First-principles data

Compound  Functional  Result
film of Cmcm ScSi(001) on Fm-3m Al(100), coincidence cell 3  r2SCAN+rVV10  work of separation (WoS) 1.93 J/m^2; shortest interatomic distance across the interface 2.43 Å; work function difference (ScSi minus Al) -0.525 eV
film of Fm-3m ZrN(100) on Pm-3m SrTl(100)  r2SCAN+rVV10  work of separation (WoS) 1.37 J/m^2; shortest interatomic distance across the interface 2.75 Å; work function difference (ZrN minus SrTl) -1.83 eV